| formula | case | functional | remark | barrier for the whole wall to move one step (with oxygen staying in its cation tetrahedron) [mJ/m²] |
|---|---|---|---|---|
| 180° domain wall on the (010) plane of Pca2_1 HfO2 | wall preserving the tetragonal pattern and polar-layer alignment, Δa/a = 0% and Δb/b = -1.5% at right angles to the polar axis | LDA on r²SCAN+rVV10 geometries | not checked against measurements; may be far too low, as this method favours a form midway through the step | 61.1 |